{"compound": "Ni₂Co₂Ru", "space_group": "C2/m, #12", "method": "r2SCAN", "magnetization M [μB per atom]": 1.1}
{"compound": "RhSr₂BaO₅(100) surface", "space_group": "Immm, #71", "system": "5.7 Å film", "method": "PBEsol", "magnetization M [μB per atom]": 0.2}
{"compound": "WMnGa₂O₈(100) surface", "space_group": "Cmmm, #65", "system": "9.5 Å film", "method": "PBEsol+U", "magnetization M [μB per atom]": 0.2}
{"compound": "FeCd₄OTe₃Se", "space_group": "P1, #1", "method": "r2SCAN", "magnetization M [μB per atom]": 0.4}
{"compound": "Cr16CoNi", "space_group": "C2/m", "method": "PBEsol", "magnetization M [μB per atom]": 0.1}
{"compound": "FeNb₂(100) surface", "space_group": "I4/mcm, #140", "system": "6.0 Å film", "method": "PBEsol+SOC", "magnetization M [μB per atom]": 0.6}
{"compound": "α-TeVO₄(001) surface", "system": "12.1 Å film", "method": "r²SCAN+rVV10", "magnetization M [μB per atom]": 0.2}
{"compound": "CuPtMn₂", "space_group": "F222, #22", "method": "HSE06", "remark": "not the ground state", "magnetization M [μB per atom]": 2.3}